Crystal  System  Method  Remark  Hf 4f7/2 binding energy shift relative to the substrate peak [eV]
bare m-HfO2(001) surface  surface Hf atom (bonded to 4 O, and to 2 C of the adsorbate; 0.8 Å below the adsorbate-free surface's top heavy atom) beside intact adsorbed RuCp2, coverage 0.95 per nm²  PBEsol ΔSCF on r²SCAN+rVV10 geometries  its lab check passed, but had no case like this; the surface is metastable, as it has a lower form; a bond of the surface opens; less sure, as electrons probably drifted into a level that the hole pulls down; less sure for a transition metal in a compound  0.11